* H interstitial near the amorphous HfO2/monolayer WS2 interface, 0.4 Å into the monolayer WS2 from interface 1, bonded to 1 O at charge +1, bonded to 1 Hf at charge -1: TASK (remark: one site in one model; a metastable level in HSE06; its depth differs with its charge; the same calculation in HSE06 missed its lab check) Fermi level at the 0/-1 charge-state crossover, relative to the monolayer WS2 VBM 0.52 eV
* amorphous In-Zn oxide (In:Zn = 1:5), O atom (neighbours Zn at 1.93 Å (which has 3 O), Zn at 1.94 Å (4 O), Zn at 2.01 Å (4 O), Zn at 2.13 Å (4 O); 1.95 Å from the defect) at an O vacancy (charge +2; the missing O was bonded to 4 Zn; nearest metals Zn at 2.1 Å, Zn at 2.4 Å, Zn at 2.5 Å, Zn at 3.1 Å and Zn at 3.2 Å): r²SCAN with a full core hole (remark: such values missed their lab check; a learned potential made the glass; includes a lasting rearrangement of the glass) defect-induced shift of the same atom's O K-edge onset 0.26 eV, O K-edge XAS centroid shift vs. the same atom in the defect-free structure -0.38 eV
* one tantalum atom incorporated substitutionally on the titanium sublattice 4.5 Å beneath the C49-TiSi2(021) surface terminated by silicon, axes a < c < b: rev-vdW-DF2 (remark: this method missed its lab check on pure metals; the real surface would probably be partly covered by its own adatoms) E_f(Ta_Ti) with respect to solid Ta and Ti 0.61 eV
* monoclinic zirconium(IV) oxide [No. 14], (La_Zr + Cl_O) complex, charge -1, spin 1/2, on the O site with 3 Zr at a mean 2.09 Å, about C1 symmetry, nucleus: Zr with 6 O at 2.05 to 2.30 Å and 1 Cl at 2.49 Å, with the most spin: DFT-HSE06 (remark: not checked against measurements; the sign means little, as η is near 1) ⁹¹Zr quadrupole coupling constant CQ 37.8 MHz, asymmetry of the EFG tensor 0.97
* NiAl [Pm-3m], under a constant hydrostatic tension of 2 GPa, in tension along [100], other stresses relaxed, stress and strain counted from the hydrostatic state: DFT-PBEsol σ_true at 1% tensile strain 1.00 GPa, σ_true at 2.5% tensile strain 2.26 GPa, σ_true at 5% tensile strain 3.93 GPa, σ_true at 7.5% tensile strain 5.33 GPa, σ_true at 10% tensile strain 6.58 GPa, σ_true at 12.5% tensile strain 7.70 GPa
* (111) surface of TiN with a full NH overlayer where the next nitrogen layer would lie, C atom (bonded to 3 H and O; one of 4 alike) of intact adsorbed Hf(OMe)4, coverage 1.08 per nm²: PBEsol ΔSCF on r²SCAN+rVV10 geometries (remark: not checked against measurements; an idealized termination; the hole is probably overscreened in this small cell) core-level C 1s binding-energy shift (relative to C bonded to 3 H and O in gaseous Hf(OMe)4, after adding the adsorbate-free surface's work function) -3.20 eV
* amorphous Al2O3 on β-Ga2O3(-201), O atom (bonded to 2 Al at 1.76 to 1.86 Å and 1 Ga at 2.12 Å; 2.5 Å from the defect's centre; 1.2 Å into the amorphous Al2O3 from the interface) at interstitial H (charge -1; 1.1 Å into the amorphous Al2O3 from the interface) in a stack: HSE06 ΔSCF (remark: atoms' shifts narrowly missed their lab check; one small model of the interface; the glass has partly ordered) ΔEB(O 1s) relative to the same atom in the defect-free system -0.95 eV
* β-Si3N4(0001) with 6.0 NH2 and 6.0 NH per nm², C atom (in C6H18N3Zr; bonded to 3 H and N; one of 2 alike) of the adsorbed product of the step N-Zr(NEtMe)3* + NH3 → N-Zr(NH2)(NEtMe)2* + HNEtMe (earlier: Zr(NEtMe)4 binds at N-H and loses NEtMe as HNEtMe), coverage 0.67 per nm²: r²SCAN+rVV10 (remark: the product may have lower forms) length of the shortest carbon–hydrogen bond 1.09 Å, longest C–H bond length 1.10 Å, bond distance R(C–N) 1.44 Å, height above the topmost non-hydrogen atom of the adsorbate-free surface 4.4 Å